| formula | space group | method | energy of formation [eV per atom] | measured |
|---|---|---|---|---|
| TmAgS2 | P-421m | DFT-r2SCAN | -1.56 | - |
| monoclinic In3KSe6Tl2 | C2/m | r2SCAN+rVV10 | -0.79 | - |
| Ge8Se7S | Cc | optB86b-vdW | -0.23 | - |
| trigonal N3Nb4Pt2 | P-3m1 | DFT-r2SCAN | -0.93 | - |
| K3Sr16Sm5As2S22 | Immm | r2SCAN+rVV10 | -2.33 | - |
| Ba6Pd3Au | P21/m | DFT-r2SCAN | -0.52 | - |
| orthorhombic PdPoTa6 | Cmcm | DFT-r2SCAN | -0.07 | - |
| NaTi4S8 | F-43m | DFT-r2SCAN | -1.46 | - |
| LaAcN2 | Pmm2 | r2SCAN+rVV10 | -1.47 | - |
| hexagonal B2La3Ni13 | P6/mmm | DFT-r2SCAN | -0.33 | - |
| monoclinic AlAs2Ca3LiS2 | P2/m | r2SCAN+rVV10 | -1.68 | - |
| delta-Ni3Sb | - | DFT-r2SCAN | -0.10 | formation enthalpy -75.3 kJ/mol (δ) |